{"formula": "cubic SnFeRuZr(110) surface", "sg": "F-43m", "case": "8.9 Å thin film", "xc": "PBEsol", "vacuum work function [eV]": 4.2}
{"formula": "tetragonal IrHf2Si2(100) surface", "sg": "P4/mbm", "case": "6.2 Å thin film", "xc": "HSE06", "vacuum work function [eV]": 4.2}
{"formula": "cubic AgPdSr2(110) surface", "sg": "Fm-3m", "case": "5.3 Å thin film", "xc": "PBEsol", "remark": "doubtful", "vacuum work function [eV]": 2.4}
{"formula": "cubic SnAgPd2(110) surface", "sg": "Fm-3m", "case": "6.8 Å thin film", "xc": "r2SCAN", "vacuum work function [eV]": 4.6}
{"formula": "orthorhombic CoHfSi(001) surface", "sg": "Pnma", "case": "3.5 Å thin film", "xc": "r2SCAN+rVV10+SOC", "vacuum work function [eV]": 3.7}
{"formula": "Ag6La5Sr", "case": "thin film exposing the (010) face, parent-cubic {110} orientation, thickness of about 8 Å, with replacement of the outermost silver by gold", "xc": "MS-PBEl", "vacuum work function [eV]": 2.7}
{"formula": "tetragonal Fe2La2O3S2(100) surface", "sg": "I4/mmm", "case": "5.9 Å thin film", "xc": "PBEsol", "vacuum work function [eV]": 3.3}
{"formula": "tetragonal Ga2ZnMn5(100) surface", "sg": "I4/mmm", "case": "9.4 Å thin film", "xc": "PBEsol", "remark": "doubtful", "vacuum work function [eV]": 4.6}
{"formula": "hexagonal ZnPtBa(11-20) surface", "sg": "P-6m2", "case": "17.5 Å thin film", "xc": "HISS", "vacuum work function [eV]": 2.7}
{"formula": "SrPdSb", "case": "(11-20) film, about 9 Å thick (on the ordered crystal's own axes), with Bi for the outermost Sb", "xc": "MS-PBEl", "vacuum work function [eV]": 3.7}
{"formula": "Nb2HfGe", "case": "thin film exposing the (001) face, ~8 Å thick, indexed on the ordered crystal's axes, outermost Nb replaced by V", "xc": "PBEsol", "vacuum work function [eV]": 4.2}
{"formula": "trigonal In2Cu2AgNi(11-20) surface", "sg": "P3m1", "case": "6.6 Å thin film", "xc": "HISS", "remark": "doubtful: the cell's symmetry or starting geometry may have kept it from a lower structure", "vacuum work function [eV]": 4.4}
{"formula": "tetragonal In2Hf(001) surface", "sg": "I41/amd", "case": "20.1 Å thin film", "xc": "MS-B86bl", "vacuum work function [eV]": 3.8}
{"formula": "tetragonal NiPt8(100) surface", "sg": "I4/mmm", "case": "16.5 Å thin film", "xc": "r2SCAN", "remark": "doubtful", "vacuum work function [eV]": 5.2}
{"formula": "tetragonal Ti5Sb3(101) surface", "sg": "I4/mcm", "case": "7.2 Å thin film", "xc": "HSE06", "vacuum work function [eV]": 4.0}
{"formula": "AlCu2Ca", "case": "thin film exposing the (11-20) face, ~10 Å thick, outermost Al replaced by Ga", "xc": "PBEsol", "vacuum work function [eV]": 3.8}